DFT results

1. CaCoTi(PO4)3 (R3c): Boltzmann equation in r2SCAN+U share of the lattice thermal conductivity that is tunnelling between modes at 300 K by the Boltzmann equation in r2SCAN+U 39.48 %, mean width of the phonons, as a share of their frequency, at 300 K by the Boltzmann equation in r2SCAN+U 3.97 %
2. O4 W1 Zr1 (I4₁/amd): Boltzmann equation in r2SCAN+U share of the lattice thermal conductivity that is tunnelling between modes at 300 K by the Boltzmann equation in r2SCAN+U 7.70 %, mean width of the phonons, as a share of their frequency, at 300 K by the Boltzmann equation in r2SCAN+U 2.43 %
3. Cr1 O6 Sb1 Sc1 (Cc): Boltzmann equation in r2SCAN+U share of the lattice thermal conductivity that is tunnelling between modes at 300 K by the Boltzmann equation in r2SCAN+U 5.89 %, mean width of the phonons, as a share of their frequency, in r2SCAN+U at 300 K 1.7 %
4. MgVO3 (Cmcm): Boltzmann equation in r2SCAN+U share of the lattice thermal conductivity that is tunnelling between modes at 300 K by the Boltzmann equation in r2SCAN+U 2.50 %, mean width of the phonons, as a share of their frequency, at 300 K by the Boltzmann equation in r2SCAN+U 1.64 %
5. Bi2 Fe1 Ga1 O6 (P1): Boltzmann equation in r2SCAN+U share of the lattice thermal conductivity that is tunnelling between modes at 300 K by the Boltzmann equation in r2SCAN+U 28.12 %, mean width of the phonons, as a share of their frequency, in r2SCAN+U at 300 K 6.7 %
6. CaMnGeO4 (Pnma): Boltzmann equation in r2SCAN+U share of the lattice thermal conductivity that is tunnelling between modes at 300 K by the Boltzmann equation in r2SCAN+U 8.13 %, mean width of the phonons, as a share of their frequency, at 300 K by the Boltzmann equation in r2SCAN+U 2.52 %
7. nickel arsenate (Cmce): Boltzmann equation in r2SCAN+U+rVV10 share of the lattice thermal conductivity that is tunnelling between modes at 300 K by the Boltzmann equation in r2SCAN+U 3.00 %, mean width of the phonons, as a share of their frequency, at 300 K by the Boltzmann equation in r2SCAN+U 1.20 %
8. BaSrNiWO6 (F-43m): Boltzmann equation in r2SCAN+U share of the lattice thermal conductivity that is tunnelling between modes at 300 K by the Boltzmann equation in r2SCAN+U 18.41 %, mean width of the phonons, as a share of their frequency, at 300 K by the Boltzmann equation in r2SCAN+U 3.82 %
9. Na4CuO3 (Cc): Boltzmann equation in r2SCAN+U share of the lattice thermal conductivity that is tunnelling between modes at 300 K by the Boltzmann equation in r2SCAN+U 51.06 %, mean width of the phonons, as a share of their frequency, at 300 K by the Boltzmann equation in r2SCAN+U 7.46 %
10. Cu7 O19 V6 (P1̄): Boltzmann equation in r2SCAN+U share of the lattice thermal conductivity that is tunnelling between modes at 300 K by the Boltzmann equation in r2SCAN+U 23.53 %, mean width of the phonons, as a share of their frequency, at 300 K by the Boltzmann equation in r2SCAN+U 5.51 %
11. Fe1 O10 P2 Ti2 (P2₁/c): Boltzmann equation in r2SCAN+U share of the lattice thermal conductivity that is tunnelling between modes at 300 K by the Boltzmann equation in r2SCAN+U 18.00 %, mean width of the phonons, as a share of their frequency, at 300 K by the Boltzmann equation in r2SCAN+U 2.20 %